Simulation summary

[optB88-vdW] ordered W0.75Mo0.25S2 (Pmm2), P on the S site (P_S) (site 1 of 4), sublattice concentration 1/16 (remark: doubtful: it includes the strain energy of another functional's geometry): ΔE_sub = 1.98 eV
[PET-OMat-S (machine-learned potential)] Pb3ZrTi2O9 (P4mm), Bi substituting for Pb (site 3 of 3), 1 in 6: ΔE_sub = 0.97 eV
[PET-OMat-S (machine-learned potential)] MgZnO2 (R-3m), Al substituting for Zn, 1 in 8: ΔE_sub = -1.69 eV
[PBE+D3(BJ)] MoVS2Se2 (P-6m2), I on the S site (I_S), sublattice concentration 1/8: ΔE_sub = 0.34 eV
[rev-vdW-DF2] SnPtS4 (P-3m1), Bi substituting for Sn, under +2% of biaxial strain in the (0001) plane, 1 in 4 (remark: doubtful: it includes the strain energy of another functional's geometry): ΔE_sub = 1.24 eV
[LDA] ordered GaSe0.625S0.375 (P3m1), Si on the Ga site (Si_Ga) (site 7 of 8), sublattice concentration 1/24 (remark: doubtful: it includes the strain energy of another functional's geometry): ΔE_sub = 1.69 eV
[r²SCAN] ordered Sn0.625Ge0.375 (P-43m), P on the Ge site (P_Ge), sublattice concentration 1/12: ΔE_sub = 0.33 eV
[r²SCAN] copper gallium sulfide (CuGaS2) (R-3m), Hg on the Ga site (Hg_Ga), sublattice concentration 1/7: ΔE_sub = 1.69 eV
[rev-vdW-DF2] indium aluminum telluride (InAlTe3) (R-3), Sn on the Al site (Sn_Al), sublattice concentration 1/6 (remark: doubtful: it includes the strain energy of another functional's geometry): ΔE_sub = 1.02 eV
[PET-OMat-S (machine-learned potential)] ilmenite-type ZnSnO3, Al on the Sn site (Al_Sn), sublattice concentration 1/8: ΔE_sub = -2.11 eV
[r²SCAN] ordered BeIr2Ga0.5Al0.5 (R-3m), Ge on the Al site (Ge_Al), sublattice concentration 1/4: ΔE_sub = 1.32 eV
[LAK] Hf2ZrS2Se4 (P3m1), Sb substituting for Se (site 3 of 4), 1 in 16 (remark: doubtful: it includes the strain energy of another functional's geometry): ΔE_sub = 3.07 eV
[GGA-PBE] platinum lead oxide (Pt2PbO4) (P-1), Ag on the Pt site (Ag_Pt) (site 3 of 4), sublattice concentration 1/8 (remark: doubtful: it includes the strain energy of another functional's geometry): ΔE_sub = 1.15 eV
[optB88-vdW] intermetallic LuScPt2Bi2 (R3m), Ag on the Pt site (Ag_Pt) (next to 4 Bi, 3 Lu and 1 Sc), sublattice concentration 1/8 (remark: doubtful: it includes the strain energy of another functional's geometry): ΔE_sub = 2.17 eV
[PET-OMat-S+D3(BJ) (machine-learned potential)] ordered AlSe0.75S0.25 (P3m1), Zn on the Al site (Zn_Al) (site 2 of 4), sublattice concentration 1/16: ΔE_sub = 0.81 eV
[GGA-PBE] calcium sulfide (CaS) (F-43m), P on the S site (P_S), sublattice concentration 1/16: ΔE_sub = 3.60 eV
[LDA] TiAgZn3P4 (P-43m), Te substituting for P, 1 in 16 (remark: doubtful: it includes the strain energy of another functional's geometry): ΔE_sub = -0.81 eV
[GGA-PBEsol] rock-salt CeP, O on the P site (O_P), sublattice concentration 1/16: ΔE_sub = -2.04 eV
[SevenNet-l3i5+D3(BJ) (machine-learned potential)] ordered GaSe0.75S0.25 (P3m1), Hg on the Ga site (Hg_Ga) (site 2 of 4), sublattice concentration 1/16: ΔE_sub = 1.29 eV
[LDA] ordered WSe1.5Te0.5 (P3m1), Ta on the W site (Ta_W) (next to 6 Se), sublattice concentration 1/8 (remark: doubtful: it includes the strain energy of another functional's geometry): ΔE_sub = -0.83 eV
[r²SCAN] TaNbAsP (Imm2), Ge substituting for As, 1 in 9: ΔE_sub = 1.14 eV
[GGA-PBE] CuS2 (Pa-3), P substituting for S, 1 in 16 (remark: doubtful: it includes the strain energy of another functional's geometry): ΔE_sub = 0.16 eV
[GGA-PBE] GeSiN2O (Cm), F on the O site (F_O) (next to 2 Ge), sublattice concentration 1/6: ΔE_sub = 1.59 eV
[WC] ordered AlSb0.25P0.75 (P-43m), Sn on the Sb site (Sn_Sb), sublattice concentration 1/4 (remark: doubtful: it includes the strain energy of another functional's geometry): ΔE_sub = 1.61 eV